Simulation summary

* wz-Zn<sub>0.67</sub>Mg<sub>0.33</sub>O with La and compensating vacancies on 4.17% and 2.08% of the cation lattice sites, respectively, cell and ions relaxed to zero stress, single Zn<sub>29</sub>Mg<sub>16</sub>La<sub>2</sub>O<sub>48</sub> SQS cell: PBEsol (remark: not checked against measurements) static dielectric constant perpendicular to c at fixed strain 8.46, ε<sub>33</sub>^S (static) 10.57